Calculated properties

Calculations on Li substituting for Mo (Li_Mo) in Mo3Si in Pm-3n with r2SCAN meta-GGA yield a Bader charge of Li of 0.83 e, a magnetic moment of Li of 0 μB, a relaxation volume of -2.2 Å³, a shortest Li-Mo distance of 2.41 Å and a shortest Li-Si distance of 2.67 Å. Calculations on the Ca–Li complex (Ca_Ga–Li_i) in α-GaN (charge 0, atom: Li with 3 N at 1.85 to 1.94 Å and 6 Ga at 2.26 to 2.44 Å, part of the defect) with r2SCAN meta-GGA yield a Bader charge of Li (ground state) of 0.80 e. With r2SCAN meta-GGA, we obtain for Li_i migration in Ti3SiC2 in P63/mmc a Bader charge of Li (at the transition state) of 0.80 e, a magnetic moment of Li (at the transition state) of 0 μB, a relaxation volume (at the transition state) of 9.7 Å³, a shortest Li-Si distance (at the transition state) of 2.15 Å and a shortest Li-Ti distance (at the transition state) of 2.44 Å. With r2SCAN meta-GGA, we obtain for Li substituting for Os (Li_Os) in OsAl in Pm-3m a Bader charge of Li of 0.83 e, a magnetic moment of Li of 0 μB, a relaxation volume of 1.3 Å³, a shortest Li-Al distance of 2.65 Å and a shortest Li-Os distance of 2.99 Å. With r2SCAN meta-GGA, we obtain for substitutional Li on the Nb site in amorphous Ni60Nb40 (mean value over the sites sampled) (remark: a learned potential made the glass) a Bader charge of Li of 0.84 e, a Bader volume of Li of 3.2 Å³, a magnetic moment of Li of 0 μB and a distance from Li to its nearest atom of 2.54 Å. Calculations on vacancy-assisted Li migration in NbC in Fm-3m (replacing niobium, with a niobium-site vacancy as its partner) with r2SCAN meta-GGA yield a Bader charge of Li (in the lowest state) of 0.88 e, a magnetic moment of Li (in the lowest state) of 0 μB, a relaxation volume (in the lowest state) of -4.8 Å³ and a shortest Li-C distance (in the lowest state) of 2.27 Å.